DFT results

Crystal, Space group, Case, Method, Remark, Surface energy [J/m²]
BeZnSn2As4, I-42m, "(1 0 0) surface plane, 5.8 Å thick layer", DFT-PBEsol, -, 0.79
AgZnGaTe3, Cm, "(0 1 0) surface plane, 4.3 Å thick layer", DFT-HSE06, -, 0.18
Pt3S2Se2Te2, C2/m, "(1 1 0) surface plane, 11.0 Å thick layer", DFT-r2SCAN, doubtful: it includes the strain energy of another functional's geometry, 0.81
TlAlPo2, I4/mcm, "(1 0 0) surface plane, 8.6 Å thick layer", PET-MAD-S 1.6 (machine-learned potential), -, 0.18
TaNb2Ge6, C222, "(0 0 1) surface plane, 6.7 Å thick layer", BEEF-vdW, doubtful: it includes the strain energy of another functional's geometry, 1.79
MgAg3ZnGa, P2_1/m, "(1 0 0) surface plane, 14.8 Å thick layer", HISS, doubtful: it includes the strain energy of another functional's geometry, 0.97
SrMgIn3, I-4m2, "(1 0 0) surface plane, 9.3 Å thick layer", DFT-r2SCAN, -, 0.74
Pt3Pd2Zn4, P-3m1, "(11-20) surface, 8.5 Å film", DFT-r2SCAN, -, 1.46